Computed values

Formula	Functional	Remark	Energy per atom referenced to the P31c structure [meV/atom]
gamma-Si3N4	PBE+D3(BJ)	doubtful: it includes the strain energy of another functional's geometry	76.06